Compound & Space group & Case & Functional & Remark & Result \\
\hline
hexagonal MoP & P$\bar{6}$m2 & Au-on-Mo substitution & r2SCAN & - & Bader charge of Au -0.12 e; magnetic moment of Au 0 μB; relaxation volume 6.4 Å³; shortest Au-P distance 2.54 Å; shortest Au-Mo distance 3.20 Å \\
Au interstitial in a-Al$_2$O$_3$ & - & charge state 0, averaged over the lowest-energy site in each cell & r2SCAN & a learned potential made the glass & Bader charge of Au -0.15 e; net spin moment 1 μB \\